Computed values

tetragonal Ta5S2 in I4/mmm; r2SCAN+rVV10; K0: 117 GPa